Compound & System & Functional & Remark & Transition-state energy relative to that on the clean surface, both referenced to the gas phase [eV] \\
\hline
the reaction Ru(Me-amd)2(CO)2* → Ru(Me-amd)2(CO)* + CO* on Ru(0001) precovered with 4.4 C2H5 per nm² & 1.59 nm² cell, Me-amd: N,N'-dimethylacetamidinate & RPBE//rev-vdW-DF2 & the barrier may be too high, as the path starts above the reactants' lowest state; the layer rearranges into a higher form than its reference, and a lower one may exist; the search may have missed a lower arrangement of the layer; the clean surface was searched harder than the layer; it binds differently on the clean surface & 3.59 \\
CH$_{3}$CH$_{2}$OH* → CH$_{2}$CH$_{2}$OH* + H* on Mo(110) already carrying 1.7 × 10¹⁴ C$_{6}$H$_{6}$/cm² & 1.75 nm² surface supercell & r²SCAN+rVV10//rev-vdW-DF2 & the same calculation in rev-vdW-DF2 missed its lab check on clean surfaces' barriers; the clean surface's cell may differ in width & 0.28 \\